compound	system	method	shortest Bi-Cu distance from the solute [Å]	Bader charge on the Bi solute atom [e]	Voronoi volume of the Bi solute [Å3]
Bi impurity at the Σ9 (221)[1-10] symmetric tilt grain boundary in face-centered cubic Cu	site of lowest segregation energy, one solute atom per 0.77 nm²	DFT (r2SCAN)	2.51	0.23	15.0